Calculated properties

Ca2BN2Cl(10-14) (space group #166) / DFT-r2SCAN / γ_surf 0.6 J m-2
Ge2SeCl2 (space group R3m) / TASK / computed band-gap energy 2.1 eV